Simulation summary

Q: What does RPBE//rev-vdW-DF2 give for the reaction Al(CH3CH(CH2)CH3)(Cp)* → Al(Cp)* + CH3CH(CH2)CH3* on Al-terminated Al3Ti(110) (remark: no saddle, as the path falls straight to the products; the top lies below the separated reactants or products)?
A: The ΔE_max of the proposed path vs. adsorbed reactant is -0.03 eV.

Q: What does PBEsol + Boltzmann transport with a constant relaxation time give for Y3Rh3Ga8 [Immm, no. 71] (r2SCAN structure, axes a < b < c) (remark: the same calculation in r2SCAN missed its lab check on Hall coefficients for a constant mean free path; the mean Hall coefficient's sign depends on the scattering that is assumed)?
A: The ordinary R_H (B ∥ a, B → 0, 295 K) is -6.48 ×10⁻¹⁰ m³/C, the weak-field ordinary Hall coefficient at 295 K with the magnetic field along the b axis is -0.997 ×10⁻¹⁰ m³/C, the ordinary weak-field Hall coefficient at 295 K with the field along the c axis (negative for electron-like carriers) is 0.036 ×10⁻¹⁰ m³/C and the ordinary R_H at 295 K (low-field limit, directional average, negative if electron-like) is -2.48 ×10⁻¹⁰ m³/C.

Task: estimate the HSE06 (partly with r²SCAN force constants) + T-matrix and Boltzmann transport result for an interstitial aluminum atom (Al_i) in c-BN (charge +3, no free-carrier scattering, 1e20 defects/cm³) (remark: the same calculation in r2SCAN missed its lab check on dopants that give free carriers; the defect's scattering is probably a little low).
Answer: κ_L at 200 K 605 W/m·K, κ_L at 400 K 236 W/m·K and κ_L at 600 K 191 W/m·K

Task: estimate the harmonic transition-state theory on rev-vdW-DF2 result for the reaction SiHF2* → SiHF* + F* on Si-terminated MnP-type RhSi(011) (axes b < a < c) (remark: this method missed its lab check on barriers).
Answer: log10 k_f(200 °C) in s⁻¹ 10.2, log10 k_f(300 °C) in s⁻¹ 10.6, log10 k_f(400 °C) in s⁻¹ 11.0 and log10 of the reverse rate coefficient in s⁻¹ per surface site at 300 °C, for unit coverages of the reacting species 8.8